First-principles data

formula	symmetry	case	theory	remark	surface energy [J/m2]	experiment
LaYO3(010) slab	P2_1/m, No. 11	5.6 Å film	PBEsol	-	1.27	-
Zn2CdS3(100) slab	Cmc2_1, No. 36	5.9 Å film	r²SCAN	-	0.49	-
GeSiCSn(11-20) slab	P3m1, No. 156	7.4 Å film	PBEsol	-	0.90	-
rock-salt TiN	Fm-3m	(110) surface, 7.4 Å film	MEAM (force field)	-	2.62	-
InP(110) slab	-	10.4 Å film	PBEsol	-	0.69	surface energy 0.86 J/m² ((110) face, fracture surface energy)
ZrPtGe2	Pmn21	(100) surface, 8.2 Å film	MS2	doubtful: it includes the strain energy of another functional's geometry	1.43	-
TiCrH(010) slab	Amm2, No. 38	8.0 Å film	PBE	doubtful	2.05	-
InGa5P6	Cm	(010) surface, 11.7 Å film	PBEsol	-	0.85	-